DFT results

r2SCAN predicts that In substituting for Hf in HfSn3S7Te [P3m1] (1 in 4) (remark: doubtful: it includes the strain energy of another functional's geometry) has a ΔE$_{sub}$ of 4.49 eV.
PBEsol predicts that a Fe atom occupying a Cu lattice site in rhombohedral Cr3 Cu2 S8 Sb1 [R$\bar{3}$m] (1 of 4 replaced) has a ΔE$_{sub}$ of 0.52 eV.
r2SCAN-L gives C substituting for N in Ti3TaN [Pm-3m] (1 in 8) (remark: doubtful: it includes the strain energy of another functional's geometry) a ΔE$_{sub}$ of 2.28 eV.
PBEsol predicts that an As atom occupying an O lattice site (site 1 of 4) in monoclinic Ba2 O3 Zn1 [C2/c] (1 of 12 replaced) has a ΔE$_{sub}$ of 4.84 eV.
LDA gives a Ge atom occupying an Al lattice site in trigonal Al1 O3 Sn1 [P$\bar{3}$1m] (1 of 6 replaced) (remark: doubtful: it includes the strain energy of another functional's geometry) a ΔE$_{sub}$ of 4.55 eV.
r2SCAN+D3(BJ)-ATM predicts that Cd substituting for Zn (site 2 of 3) in Zn2SiO4-V [Imma] (1 in 8) has a ΔE$_{sub}$ of 1.02 eV.
WC gives a Sc atom occupying an Al lattice site (6-fold site) in δ-Al$_3$Ni$_2$ (1 of 18 replaced) (remark: doubtful: it includes the strain energy of another functional's geometry) a ΔE$_{sub}$ of 0.69 eV.
HSE06 predicts that a Sb atom occupying a W lattice site in rhombohedral Ba3 O9 W2 [R$\bar{3}$c] (1 of 4 replaced) has a ΔE$_{sub}$ of 6.39 eV.
PET-OMat-S+D3(BJ) (machine-learned potential) predicts that a Se atom occupying a Te lattice site in monoclinic K2 S3 Te1 [P2$_1$/c] (1 of 4 replaced) has a ΔE$_{sub}$ of 0.60 eV.
LDA predicts that a Zr atom occupying an Al lattice site in B8 AlAs (1 of 18 replaced) (remark: doubtful: it includes the strain energy of another functional's geometry) has a ΔE$_{sub}$ of -1.27 eV.
HSE06 predicts that Ta substituting for Ga (site 2 of 2) in monoclinic Ga2S3 [Cc] (1 in 12) (remark: doubtful: it includes the strain energy of another functional's geometry) has a ΔE$_{sub}$ of 1.40 eV.
r2SCAN predicts that an Au atom occupying a vanadium lattice site in B2 VRu (1 of 16 replaced) has a ΔE$_{sub}$ of 0.46 eV.
r2SCAN gives a Ni atom occupying an Ir lattice site in rhombohedral Ir1 O6 Sr4 [R$\bar{3}$c] (1 of 4 replaced) a ΔE$_{sub}$ of 0.08 eV.
LDA predicts that a Hg atom occupying a Zn lattice site (site 1 of 2) in orthorhombic Cd4 Mg1 Te7 Zn2 [Imm2] (1 of 4 replaced) (remark: doubtful: it includes the strain energy of another functional's geometry) has a ΔE$_{sub}$ of 0.49 eV.
HSE06+D3(BJ) gives a vanadium atom occupying a Nb lattice site (site 1 of 2) in monoclinic Nb1 S4 W1 [Cm] (1 of 6 replaced) (remark: doubtful: the cells may be in different spin or electronic states, so their differences needn't come from the stated change) a ΔE$_{sub}$ of -0.10 eV.
PET-OMAD-S (machine-learned potential) predicts that a Pb atom occupying a Sn lattice site in monoclinic As1 Be2 P3 Sn2 [C2] (1 of 12 replaced) has a ΔE$_{sub}$ of 0.91 eV.
PBEsol gives a Ru atom occupying an Ir lattice site (13-fold site) in tetragonal B1 Ir6 Ti2 [P4/mmm] (1 of 24 replaced) a ΔE$_{sub}$ of 0.21 eV.
rVV10 gives Ge substituting for Te in 1T-TiTe2 [P-3m1] (1 in 18) a ΔE$_{sub}$ of 1.74 eV.
MACE-MPA-0 (machine-learned potential) gives a Li atom occupying a Ni lattice site in hexagonal Al1 Au1 Ni1 Zr1 [P$\bar{6}$m2] (1 of 8 replaced) a ΔE$_{sub}$ of 0.79 eV.
MACE-MPA-0+D3(BJ) (machine-learned potential) gives a Ge atom occupying a Si lattice site in hexagonal Ca3 O5 Si1 [P6$_3$mc] (1 of 4 replaced) a ΔE$_{sub}$ of 3.51 eV.
PET-OMat-S (machine-learned potential) predicts that a Fe atom occupying a Ru lattice site in cubic Al2 La5 Ru3 [I2$_1$3] (1 of 12 replaced) has a ΔE$_{sub}$ of 1.09 eV.
PET-OMat-S (machine-learned potential) predicts that a Ni atom occupying a Sb lattice site in rhombohedral Sb2 Se2 Te1 [R$\bar{3}$m] (1 of 26 replaced) (remark: doubtful: it includes the strain energy of another functional's geometry) has a ΔE$_{sub}$ of 0.87 eV.
r2SCAN+rVV10 gives a Pd atom occupying a Cd lattice site in zinc-blende CdTe [F$\bar{4}$3m] (1 of 16 replaced) (remark: doubtful) a ΔE$_{sub}$ of 1.81 eV.
r2SCAN+SOC gives a Cd atom occupying a Ta lattice site (site 1 of 2) in 6R-TaSe$_2$ (1 of 8 replaced) (remark: doubtful: it includes the strain energy of another functional's geometry) a ΔE$_{sub}$ of 2.29 eV.